Calculations on La2Ag3InAl4 [P-4m2, tetragonal] with DFT (r2SCAN) yield an average net Bader charge per La atom of 1.48 e, an average net Bader charge per Ag atom of -1.80 e, an average net Bader charge per In atom of -0.85 e and an average net Bader charge per Al atom of 0.82 e.

With DFT (r2SCAN), we obtain for La2B2C3 [C2/m, monoclinic] an energy above the convex hull of 59 meV/atom, a crystal binding energy relative to isolated atoms of 6.57 eV/atom and a volumetric mass density of 4.88 g/cc.

Calculations on Mg4Pt2GeSi [P-6m2, hexagonal] with DFT (r2SCAN) yield a R(450 nm) of 48 %, a R(550 nm) of 51 %, a R(633 nm) of 50 % and a R(650 nm) of 50 %.

With DFT (r2SCAN), we obtain for Ba7Ag(BO3)6 [P-1] a me* of 8.10 m_e.

Calculations on SrCaCu2Ge2 [P-3m1] with DFT (r2SCAN) yield a CIE 1976 lightness of 84, an a* coordinate in CIELAB color space of -7, a colour coordinate b* of 7 and a chroma in the CIE L*a*b* colour space of 10.

With r²SCAN+rVV10, we obtain for Rb3MgCd2Cl9 [P-3m1, trigonal] an E_form of -1.97 eV/atom.

Calculations on LaAuZn11 [C2/m, monoclinic] with DFT (r2SCAN) yield a DOS at EF with SOC of 0.25 per eV per atom.

Calculations on SrPdGaAl [R3m, rhombohedral] with DFT (r2SCAN) yield a width of the photon-energy range with hyperbolic dispersion of 0.21 eV and an average interband ε₂ between 800 and 2500 nm of 22.